Computed values

Within DFT-r2SCAN, the (10$\bar{1}$1) facet of Ir$_{2}$SrP$_{2}$ (space group P3$_{2}$21) (remark: may be polar) is found to have a surface energy per unit area of 1.37 J/m^2.
The (0001) surface of Ti4Pt2B9 (space group P3m1) was studied in DFT-r2SCAN, where its surface energy per unit area equals 1.50 J/m^2.
Within DFT-r2SCAN, the (011) facet of Pd$_{8}$NaCs$_{15}$I$_{16}$Cl$_{32}$ (space group Imm2) is found to have a surface energy per unit area of 0.13 J/m^2.
Within DFT-r2SCAN, the (210) surface of TiCoSi (space group Pnma) is found to have a surface energy per unit area of 2.37 J/m^2.